compound	case	functional	remark	result
aqueous complexation reaction [Rh(H<sub>2</sub>O)<sub>6</sub>]³⁺ + NO<sub>3</sub>⁻ = [Rh(NO<sub>3</sub>)(H<sub>2</sub>O)<sub>5</sub>]²⁺ + H<sub>2</sub>O	ligand, in any protonation state: nitrate	ωB97M-V/SMD//B3LYP-D4 with 12 explicit outer waters plus a DLPNO-CCSD(T) correction found without them	the same calculation in ωB97M-V/SMD missed its lab check; the method's mean absolute error on like measurements is 2.3 log units	common logarithm of the equilibrium binding constant at 25 °C 3.2
the aqueous equilibrium [Ga(C2H4NO2)2(H2O)2]⁺ + C2H4NO2⁻ ⇌ [Ga(C2H4NO2)3] + 2 H2O	ligand, in any protonation state: glycinate	PBE0-D3(BJ)/SMD//B3LYP-D4 with 12 explicit outer waters	the same calculation in ωB97M-V/SMD missed its lab check; the method's mean absolute error on like measurements is 3.3 log units	common logarithm of the equilibrium binding constant at 25 °C 9.7
the aqueous equilibrium [Ce(C2H5NO2)(OH)(H2O)5]³⁺ + C2H4NO2⁻ ⇌ [Ce(C2H5NO2)2(OH)2(H2O)4]²⁺	ligand, in any protonation state: glycinate	PBE0-D3(BJ)/SMD//B3LYP-D4 with no outer waters	the same calculation in ωB97M-V/SMD missed its lab check; the method's mean absolute error on like measurements is 10.0 log units	common logarithm of the equilibrium binding constant at 25 °C 14.7
reaction [In(C<sub>5</sub>H<sub>7</sub>O<sub>2</sub>)(H<sub>2</sub>O)<sub>4</sub>]²⁺ + C<sub>5</sub>H<sub>7</sub>O<sub>2</sub>⁻ ⇌ [In(C<sub>5</sub>H<sub>7</sub>O<sub>2</sub>)<sub>2</sub>(H<sub>2</sub>O)<sub>2</sub>]⁺ + 2 H<sub>2</sub>O in aqueous solution	ligand, in any protonation state: acetylacetonate	PBE0-D3(BJ)/SMD//B3LYP-D4 with 12 explicit outer waters	the same calculation in ωB97M-V/SMD missed its lab check; the method's mean absolute error on like measurements is 3.3 log units	common logarithm of the equilibrium binding constant at 25 °C 6.8
aqueous-phase conversion of [Ru(H<sub>2</sub>O)<sub>6</sub>]³⁺ to [Ru(C<sub>6</sub>H<sub>18</sub>N<sub>4</sub>)(H<sub>2</sub>O)<sub>2</sub>]³⁺ by uptake of neutral C<sub>6</sub>H<sub>18</sub>N<sub>4</sub> and loss of 4 H<sub>2</sub>O	ligand, in any protonation state: triethylenetetramine	ωB97M-V/SMD//B3LYP-D4 with 12 explicit outer waters	this method missed its lab check; the method's mean absolute error on like measurements is 2.5 log units	common logarithm of the equilibrium binding constant at 25 °C 38.8; Δ<sub>r</sub>G⦵(25 °C) -221.5 kJ mol⁻¹
ligand exchange [Ca(H<sub>2</sub>O)<sub>9</sub>]²⁺ + SO<sub>4</sub>²⁻ ⇄ [Ca(SO<sub>4</sub>)(H<sub>2</sub>O)<sub>7</sub>]⁰ + 2 H<sub>2</sub>O in aqueous medium	ligand, in any protonation state: sulfate	PBE0-D3(BJ)/SMD//B3LYP-D4 with no outer waters	the same calculation in ωB97M-V/SMD missed its lab check; the method's mean absolute error on like measurements is 10.0 log units	common logarithm of the equilibrium binding constant at 25 °C 10.8
aqueous equilibrium [Sn(H2O)5]²⁺ + I⁻ ⇌ [SnI(H2O)5]⁺	-	ωB97M-V/C-PCM//B3LYP-D4 with no outer waters	the same calculation in ωB97M-V/SMD missed its lab check; a structure keeps a stray imaginary mode	common logarithm of the equilibrium binding constant at 25 °C 6.8
formation of the neutral aqueous complex [GeCl<sub>2</sub>(H<sub>2</sub>O)] from [GeCl(H<sub>2</sub>O)<sub>2</sub>]⁺ and Cl⁻ with release of H<sub>2</sub>O	-	ωB97M-V/SMD//B3LYP-D4 with 12 explicit outer waters	this method missed its lab check; the method's mean absolute error on like measurements is 2.5 log units	common logarithm of the equilibrium binding constant at 25 °C -1.4; Δ<sub>r</sub>G⦵(25 °C) 8.1 kJ mol⁻¹
aqueous ligand exchange [Mn(H<sub>2</sub>O)<sub>6</sub>]³⁺ + C<sub>4</sub>H<sub>4</sub>O<sub>6</sub>²⁻ → [Mn(C<sub>4</sub>H<sub>4</sub>O<sub>6</sub>)(H<sub>2</sub>O)<sub>4</sub>]⁺ + 2 H<sub>2</sub>O	ligand, in any protonation state: L-tartrate	ωB97M-V/SMD//B3LYP-D4 with no outer waters	this method missed its lab check; the method's mean absolute error on like measurements is 9.3 log units	common logarithm of the equilibrium binding constant at 25 °C 29.6; Δ<sub>r</sub>G⦵(25 °C) -168.9 kJ mol⁻¹
aqueous complexation of the [Pb(C<sub>2</sub>H<sub>3</sub>O<sub>2</sub>)(H<sub>2</sub>O)<sub>3</sub>]⁺ cation by the C<sub>2</sub>H<sub>3</sub>O<sub>2</sub>⁻ anion to produce [Pb(C<sub>2</sub>H<sub>3</sub>O<sub>2</sub>)<sub>2</sub>(H<sub>2</sub>O)] + 2 H<sub>2</sub>O	ligand, in any protonation state: acetate	ωB97M-V/C-PCM//B3LYP-D4 with no outer waters	the same calculation in ωB97M-V/SMD missed its lab check	common logarithm of the equilibrium binding constant at 25 °C 11.4
reaction [Rh(NH<sub>3</sub>)<sub>2</sub>(H<sub>2</sub>O)<sub>4</sub>]³⁺ + NH<sub>3</sub> ⇌ [Rh(NH<sub>3</sub>)<sub>3</sub>(H<sub>2</sub>O)<sub>3</sub>]³⁺ + H<sub>2</sub>O in aqueous solution	-	PBE0-D3(BJ)/SMD//B3LYP-D4 with 12 explicit outer waters	the same calculation in ωB97M-V/SMD missed its lab check; the method's mean absolute error on like measurements is 3.3 log units	common logarithm of the equilibrium binding constant at 25 °C 9.1
the aqueous equilibrium [Ga(C3H4N2)2(H2O)4]³⁺ + C3H4N2 ⇌ [Ga(C3H4N2)3(H2O)3]³⁺ + H2O	ligand, in any protonation state: imidazole	PBE0-D3(BJ)/SMD//B3LYP-D4 with 12 explicit outer waters	the same calculation in ωB97M-V/SMD missed its lab check; the method's mean absolute error on like measurements is 3.3 log units	common logarithm of the equilibrium binding constant at 25 °C 4.2
reaction [Ce(H<sub>2</sub>O)<sub>8</sub>]³⁺ + CO<sub>3</sub>²⁻ ⇌ [Ce(CO<sub>3</sub>)(H<sub>2</sub>O)<sub>7</sub>]⁺ + H<sub>2</sub>O in aqueous solution	ligand, in any protonation state: carbonate	ωB97M-V/SMD//B3LYP-D4 with 12 explicit outer waters	this method missed its lab check; the method's mean absolute error on like measurements is 2.5 log units	common logarithm of the equilibrium binding constant at 25 °C 10.5; Δ<sub>r</sub>G⦵(25 °C) -60.1 kJ mol⁻¹
reaction [Ir(H<sub>2</sub>O)<sub>6</sub>]³⁺ + C<sub>6</sub>H<sub>5</sub>N<sub>3</sub> ⇌ [Ir(C<sub>6</sub>H<sub>5</sub>N<sub>3</sub>)(H<sub>2</sub>O)<sub>5</sub>]³⁺ + H<sub>2</sub>O in aqueous solution	ligand, in any protonation state: benzotriazole	ωB97M-V/C-PCM//B3LYP-D4 with no outer waters	the same calculation in ωB97M-V/SMD missed its lab check	common logarithm of the equilibrium binding constant at 25 °C 11.6
reaction [Au(C<sub>2</sub>H<sub>5</sub>NO<sub>2</sub>)(OH)(H<sub>2</sub>O)<sub>2</sub>]²⁺ + C<sub>2</sub>H<sub>4</sub>NO<sub>2</sub>⁻ ⇌ [Au(C<sub>2</sub>H<sub>4</sub>NO<sub>2</sub>)<sub>2</sub>]⁺ + 3 H<sub>2</sub>O in aqueous solution	ligand, in any protonation state: glycinate	DLPNO-CCSD(T)/CBS//B3LYP-D4 plus ωB97M-V/SMD solvation with no outer waters	the same calculation in ωB97M-V/SMD missed its lab check; the method's mean absolute error on like measurements is 9.5 log units	common logarithm of the equilibrium binding constant at 25 °C 38.8
displacement of one H<sub>2</sub>O from [Cu(C<sub>6</sub>H<sub>4</sub>N<sub>3</sub>)(H<sub>2</sub>O)] by C<sub>6</sub>H<sub>4</sub>N<sub>3</sub>⁻ to yield [Cu(C<sub>6</sub>H<sub>4</sub>N<sub>3</sub>)<sub>2</sub>]⁻ in water	ligand, in any protonation state: benzotriazole	PBE0-D3(BJ)/SMD//B3LYP-D4 with no outer waters	the same calculation in ωB97M-V/SMD missed its lab check; the method's mean absolute error on like measurements is 10.0 log units	common logarithm of the equilibrium binding constant at 25 °C 10.3
displacement of one H<sub>2</sub>O from [Au(CH<sub>2</sub>N<sub>5</sub>)(H<sub>2</sub>O)] by CH<sub>2</sub>N<sub>5</sub>⁻ to yield [Au(CH<sub>2</sub>N<sub>5</sub>)<sub>2</sub>]⁻ in water	ligand, in any protonation state: 5-aminotetrazolate	r2SCAN-D4/SMD//B3LYP-D4 with no outer waters	the same calculation in ωB97M-V/SMD missed its lab check; the method's mean absolute error on like measurements is 10.1 log units	common logarithm of the equilibrium binding constant at 25 °C 13.7
[Co(H<sub>2</sub>O)<sub>6</sub>]³⁺(aq) + C<sub>10</sub>H<sub>12</sub>N<sub>2</sub>O<sub>8</sub>⁴⁻(aq) ⇌ [Co(C<sub>10</sub>H<sub>12</sub>N<sub>2</sub>O<sub>8</sub>)]⁻(aq) + 6 H<sub>2</sub>O	ligand, in any protonation state: ethylenediaminetetraacetate	ωB97M-V/C-PCM//B3LYP-D4 with no outer waters	the same calculation in ωB97M-V/SMD missed its lab check	common logarithm of the equilibrium binding constant at 25 °C 113.3
reaction [Rh(H<sub>2</sub>O)<sub>6</sub>]³⁺ + C<sub>2</sub>H<sub>3</sub>N<sub>3</sub> ⇌ [Rh(C<sub>2</sub>H<sub>3</sub>N<sub>3</sub>)(H<sub>2</sub>O)<sub>5</sub>]³⁺ + H<sub>2</sub>O in aqueous solution	ligand, in any protonation state: 1,2,4-triazole	PBE0-D3(BJ)/SMD//B3LYP-D4 with 12 explicit outer waters	the same calculation in ωB97M-V/SMD missed its lab check; the method's mean absolute error on like measurements is 3.3 log units	common logarithm of the equilibrium binding constant at 25 °C 10.1
ligand-exchange equilibrium [Ga(H<sub>2</sub>O)<sub>6</sub>]³⁺ + C<sub>6</sub>H<sub>12</sub>NO<sub>4</sub>⁻ ⇄ [Ga(C<sub>6</sub>H<sub>12</sub>NO<sub>4</sub>)(H<sub>2</sub>O)<sub>2</sub>]²⁺ + 4 H<sub>2</sub>O in aqueous medium	ligand, in any protonation state: bicinate	PBE0-D3(BJ)/SMD//B3LYP-D4 with no outer waters	the same calculation in ωB97M-V/SMD missed its lab check; the method's mean absolute error on like measurements is 10.0 log units	common logarithm of the equilibrium binding constant at 25 °C 24.7
the aqueous equilibrium [Ag(H2O)5]⁺ + Br⁻ ⇌ [AgBr(H2O)2] + 3 H2O	-	r2SCAN-D4/SMD//B3LYP-D4 with no outer waters	the same calculation in ωB97M-V/SMD missed its lab check; the method's mean absolute error on like measurements is 10.1 log units; a structure keeps a stray imaginary mode	common logarithm of the equilibrium binding constant at 25 °C 13.6
aqueous complexation reaction [Ti(H<sub>2</sub>O)<sub>6</sub>]³⁺ + C<sub>2</sub>H<sub>4</sub>NO<sub>2</sub>⁻ = [Ti(C<sub>2</sub>H<sub>5</sub>NO<sub>2</sub>)(OH)(H<sub>2</sub>O)<sub>4</sub>]²⁺ + H<sub>2</sub>O	ligand, in any protonation state: glycinate	ωB97M-V/SMD//B3LYP-D4 with no outer waters	this method missed its lab check; the method's mean absolute error on like measurements is 9.3 log units	common logarithm of the equilibrium binding constant at 25 °C 22.0; Δ<sub>r</sub>G⦵(25 °C) -125.5 kJ mol⁻¹
the aqueous equilibrium [Mn(H2O)6]³⁺ + H3SiO4⁻ ⇌ [Mn(H3SiO4)(H2O)5]²⁺ + H2O	ligand, in any protonation state: silicate	PBE0-D3(BJ)/SMD//B3LYP-D4 with no outer waters	the same calculation in ωB97M-V/SMD missed its lab check; the method's mean absolute error on like measurements is 10.0 log units	common logarithm of the equilibrium binding constant at 25 °C 27.6
ligand-exchange equilibrium [Fe(H<sub>2</sub>O)<sub>6</sub>]³⁺ + C<sub>9</sub>H<sub>6</sub>NO⁻ ⇄ [Fe(C<sub>9</sub>H<sub>6</sub>NO)(H<sub>2</sub>O)<sub>4</sub>]²⁺ + 2 H<sub>2</sub>O in aqueous medium	ligand, in any protonation state: 8-hydroxyquinolinate	ωB97M-V/SMD//B3LYP-D4 with no outer waters	this method missed its lab check; the method's mean absolute error on like measurements is 9.3 log units; a ligand is largely a radical, so the oxidation state is only formal	common logarithm of the equilibrium binding constant at 25 °C 30.0; Δ<sub>r</sub>G⦵(25 °C) -171.3 kJ mol⁻¹
reaction [In(C<sub>3</sub>H<sub>4</sub>N<sub>2</sub>)<sub>2</sub>(H<sub>2</sub>O)<sub>4</sub>]³⁺ + C<sub>3</sub>H<sub>4</sub>N<sub>2</sub> ⇌ [In(C<sub>3</sub>H<sub>4</sub>N<sub>2</sub>)<sub>3</sub>(H<sub>2</sub>O)<sub>3</sub>]³⁺ + H<sub>2</sub>O in aqueous solution	ligand, in any protonation state: imidazole	ωB97M-V/SMD//B3LYP-D4 with 12 explicit outer waters	this method missed its lab check; the method's mean absolute error on like measurements is 2.5 log units	common logarithm of the equilibrium binding constant at 25 °C 2.6; Δ<sub>r</sub>G⦵(25 °C) -15.0 kJ mol⁻¹
formation of [Ru(CH<sub>2</sub>N<sub>5</sub>)<sub>2</sub>(H<sub>2</sub>O)<sub>4</sub>] from [Ru(CH<sub>2</sub>N<sub>5</sub>)(H<sub>2</sub>O)<sub>5</sub>]⁺ and CH<sub>2</sub>N<sub>5</sub>⁻ in aqueous solution with loss of H<sub>2</sub>O	ligand, in any protonation state: 5-aminotetrazolate	PBE0-D3(BJ)/SMD//B3LYP-D4 with no outer waters	the same calculation in ωB97M-V/SMD missed its lab check; the method's mean absolute error on like measurements is 10.0 log units	common logarithm of the equilibrium binding constant at 25 °C 12.4
aqueous complexation of the [Ce(C<sub>2</sub>H<sub>3</sub>O<sub>2</sub>)<sub>2</sub>(H<sub>2</sub>O)<sub>6</sub>]⁺ cation by the C<sub>2</sub>H<sub>3</sub>O<sub>2</sub>⁻ anion to produce [Ce(C<sub>2</sub>H<sub>3</sub>O<sub>2</sub>)<sub>3</sub>(H<sub>2</sub>O)<sub>4</sub>] + 2 H<sub>2</sub>O	ligand, in any protonation state: acetate	PBE0-D3(BJ)/SMD//B3LYP-D4 with no outer waters	the same calculation in ωB97M-V/SMD missed its lab check; the method's mean absolute error on like measurements is 10.0 log units	common logarithm of the equilibrium binding constant at 25 °C 5.0
[Cu(NH<sub>2</sub>OH)<sub>2</sub>(H<sub>2</sub>O)<sub>4</sub>]²⁺ + NH<sub>2</sub>OH ⇌ [Cu(NH<sub>2</sub>OH)<sub>3</sub>(H<sub>2</sub>O)<sub>3</sub>]²⁺ + H<sub>2</sub>O in water	ligand, in any protonation state: hydroxylamine	ωB97M-V/C-PCM//B3LYP-D4 with no outer waters	the same calculation in ωB97M-V/SMD missed its lab check	common logarithm of the equilibrium binding constant at 25 °C 2.2
solution-phase equilibrium C<sub>2</sub>H<sub>7</sub>NO + [Hg(C<sub>2</sub>H<sub>7</sub>NO)(H<sub>2</sub>O)<sub>3</sub>]²⁺ ⇌ [Hg(C<sub>2</sub>H<sub>7</sub>NO)<sub>2</sub>]²⁺ + 3 H<sub>2</sub>O (solvent: water)	ligand, in any protonation state: ethanolamine	DLPNO-CCSD(T)/CBS//B3LYP-D4 plus ωB97M-V/SMD solvation with no outer waters	the same calculation in ωB97M-V/SMD missed its lab check; the method's mean absolute error on like measurements is 9.5 log units	common logarithm of the equilibrium binding constant at 25 °C 18.1
the aqueous equilibrium [Fe(H2O)6]³⁺ + C6H12NO4⁻ ⇌ [Fe(C6H12NO4)(H2O)2]²⁺ + 4 H2O	ligand, in any protonation state: bicinate	LC-ωPBE-D3(BJ)/SMD//B3LYP-D4 with no outer waters	the same calculation in ωB97M-V/SMD missed its lab check; the method's mean absolute error on like measurements is 10.4 log units	common logarithm of the equilibrium binding constant at 25 °C 29.8
the aqueous equilibrium [Ce(H2O)8]³⁺ + C5H8NO2⁻ ⇌ [Ce(C5H8NO2)(H2O)7]²⁺ + H2O	ligand, in any protonation state: L-prolinate	ωB97M-V/C-PCM//B3LYP-D4 with no outer waters	the same calculation in ωB97M-V/SMD missed its lab check	common logarithm of the equilibrium binding constant at 25 °C 16.5
formation of [Ce(C<sub>6</sub>H<sub>4</sub>O<sub>2</sub>)<sub>2</sub>(H<sub>2</sub>O)<sub>4</sub>]⁻ from [Ce(C<sub>6</sub>H<sub>4</sub>O<sub>2</sub>)(H<sub>2</sub>O)<sub>7</sub>]⁺ and C<sub>6</sub>H<sub>4</sub>O<sub>2</sub>²⁻ in aqueous solution with release of 3 H<sub>2</sub>O	ligand, in any protonation state: catecholate	LC-ωPBE-D3(BJ)/SMD//B3LYP-D4 with no outer waters	the same calculation in ωB97M-V/SMD missed its lab check; the method's mean absolute error on like measurements is 10.4 log units	common logarithm of the equilibrium binding constant at 25 °C 18.5